[LAK on r2SCAN geometries] low-density a-InGaZnO4 (ρ = 4.75 g/cm³), Ga atom (bonded to 4 O; 3.25 Å from the defect) at an O vacancy holding one H (charge -1; as H on metal; the missing O was bonded to 2 In and 1 Ga; nearest metals Ga at 1.7 Å, In at 1.9 Å, Ga at 3.3 Å, Zn at 3.6 Å and In at 3.7 Å) (remark: such values missed their lab check; a learned potential made the glass; it may ionize in a larger cell; metals trap two of the electrons, and in HSE06 such forms are almost never as stable as charge +1; the sign means little, as η is near 1): quadrupole coupling C_Q of ⁷¹Ga = 12.3 MHz